First-principles data

Within LDA, cassiterite (O2Sn) (remark: doubtful: it includes the strain energy of another functional's geometry) is found to have a formation energy of -2.10 eV per atom. Measurements on O2Sn (P42/mnm) find a formation enthalpy of -138.8 kcal/mol (rutile).